Computed values

With PBEsol, we obtain for hexagonal CaRuAs (P-6m2) a formation energy of -0.44 eV atom⁻¹.
With vdW-DF-cx, we obtain for rhombohedral Ga2Al3P3As2 (R3m) (remark: doubtful: it includes the strain energy of another functional's geometry) a formation energy of -0.47 eV atom⁻¹.
With SevenNet-l3i5 (machine-learned potential), we obtain for Ta3V2CN4 (P3m1) a formation energy of -0.82 eV atom⁻¹.
With MACE-MPA-0 (machine-learned potential), we obtain for triclinic Ag2HgGeTeSSe2 (P1) a formation energy of -0.20 eV atom⁻¹.
Calculations on orthorhombic CuGaSTe (I2_12_12_1) with HSE06 yield a formation energy of -0.52 eV atom⁻¹.
With WC, we obtain for trigonal TiTaNb2C2 (P3m1) (remark: doubtful: it includes the strain energy of another functional's geometry) a formation energy of -0.59 eV atom⁻¹.
With HSE06, we obtain for rhombohedral KLi2P (R-3m) a formation energy of -0.61 eV atom⁻¹.
Calculations on tetragonal Mg3PtZn2 (P4/mmm) with MACE-MPA-0 (machine-learned potential) yield a formation energy of -0.37 eV atom⁻¹.
Calculations on CsRb5Cl2Br4 (C2/m) with LDA (remark: doubtful: it includes the strain energy of another functional's geometry) yield a formation energy of -2.00 eV atom⁻¹.
Calculations on LaBiO4 (I41/a) with MS-B86bl yield a formation energy of -1.86 eV atom⁻¹.
Calculations on monoclinic Ti2VMoC4 (P2/m) with LAK (remark: doubtful: it includes the strain energy of another functional's geometry) yield a formation energy of -0.60 eV atom⁻¹.
Calculations on cubic Al4LaY (F-43m) with PBEsol yield a formation energy of -0.51 eV atom⁻¹.
Calculations on rhombohedral LiGaO2 (R-3m) with RPA@r2SCAN yield a formation energy of -2.03 eV atom⁻¹.
Calculations on tetragonal BaGa3In (I4mm) with LDA yield a formation energy of -0.49 eV atom⁻¹.
With PET-OMat-S (machine-learned potential), we obtain for orthorhombic Cu2SiS3 (Imm2) a formation energy of -0.44 eV atom⁻¹.
With LDA+SOC, we obtain for rhombohedral CaBi2S4 (R-3m) (remark: doubtful: it includes the strain energy of another functional's geometry) a formation energy of -0.91 eV atom⁻¹.
With PBEsol, we obtain for hexagonal SrPdIn (P-6m2) a formation energy of -0.54 eV atom⁻¹.
With MACE-MPA-0 (machine-learned potential), we obtain for tetragonal MnPd8 (I4/mmm) a formation energy of -0.12 eV atom⁻¹.
Calculations on orthorhombic GaNbO4 (P2_12_12) with r²SCAN yield a formation energy of -2.50 eV atom⁻¹.
With r2SCAN+D3(BJ), we obtain for monoclinic N2Te3O2 (C2/c) a formation energy of 0.20 eV atom⁻¹.
Calculations on cubic NiAu7 (Fm-3m) with HSE06 (remark: doubtful: it includes the strain energy of another functional's geometry) yield a formation energy of 0.08 eV atom⁻¹.
Calculations on tetragonal CaYRu2Si2 (P4mm) with r2SCAN+SOC yield a formation energy of -0.79 eV atom⁻¹.
With revTPSS, we obtain for tetragonal Ag2GaAlS4 (I-4) (remark: doubtful: it includes the strain energy of another functional's geometry) a formation energy of -0.57 eV atom⁻¹.
Calculations on rhombohedral YAgOS (R-3m) with HSE06 yield a formation energy of -2.11 eV atom⁻¹.